Q: What does r²SCAN+U give for TlPuO3 (Fd-3m)?
A: The magnitude of ms(Pu) with SOC is 2.62 μB and the total spin moment M_spin with spin–orbit coupling (SOC) is 2.84 μB per formula unit.

Q: What does r2SCAN give for Y₂Pd₄Ga₃Al (P-4m2)?
A: The bulk resistivity times mean free path along the axis where the product is largest is 30.2 ×10⁻¹⁶ Ω m².

Q: What does HSE06 give for Cs₂MoSe₄ (Pnma)?
A: The theoretical E_gap is 1.85 eV.

Q: What does r2SCAN give for Ba₂AuZn₃Ge₄ (P-4m2)?
A: The C11 is 99.0 GPa, the C12 is 40.1 GPa, the C13 is 46.9 GPa, the C33 is 102 GPa, the C44 is 43.8 GPa and the C66 is 33.6 GPa.

Task: estimate the r2SCAN result for cubic perovskite BaNbO₃.
Answer: barium 5d density of states at the Fermi energy per eV per barium atom 0.049, niobium 4d density of states at the Fermi energy per eV per niobium atom 1.01 and oxygen 2p density of states at the Fermi energy per eV per oxygen atom 0.056

Q: What does r2SCAN give for Ti₅MnRu₄ (P4/mmm)?
A: The bulk resistivity times mean free path along the axis where the product is largest is 26.9 ×10⁻¹⁶ Ω m² and the spin polarization P of the electric current is 0.0 %.

Q: What does r2SCAN give for CaAl2O4 (P21)?
A: The C11 is 181 GPa, the C12 is 72.8 GPa, the C13 is 60.9 GPa, the C22 is 152 GPa, the C23 is 34.4 GPa and the C33 is 128 GPa.

Q: What does r2SCAN give for Ru₂VIn (P4/mmm)?
A: The bulk resistivity times mean free path along the axis where the product is largest is 53.3 ×10⁻¹⁶ Ω m².

Task: estimate the r²SCAN+rVV10 result for Sc₂BiSb (P6₃/mmc).
Answer: abs(CQ) for Bi 48.2 MHz, position of the highest-frequency peak in the bismuth NQR spectrum 8.03 MHz, principal EFG component Vzz at the Sb site 1.88 ×10²¹ V/m², Sb-site field-gradient asymmetry parameter 0.00, abs(CQ) for Sb 24.6 MHz and position of the highest-frequency peak in the antimony NQR spectrum 7.39 MHz

Task: estimate the r2SCAN result for HfPd₄Al₅ (P4/mmm).
Answer: bulk modulus B 156 GPa

Q: What does r2SCAN give for ScNi₂Cu (I4/mmm)?
A: The bulk resistivity times mean free path along the axis where the product is largest is 18.1 ×10⁻¹⁶ Ω m².

Task: estimate the r2SCAN result for Y₅Ge₄ (Cmce).
Answer: C11 163 GPa, C12 35.1 GPa, C13 35.9 GPa, C22 149 GPa, C23 34.8 GPa and C33 150 GPa